Simulation summary

- triclinic LiGa₂IBr₆ (space group P1): r²SCAN+rVV10 rigidity modulus 4.7 GPa, Young's modulus (Y) 11.9 GPa
- TlReO4 (space group P-1): r²SCAN+rVV10 rigidity modulus 10 GPa, Young's modulus (Y) 26 GPa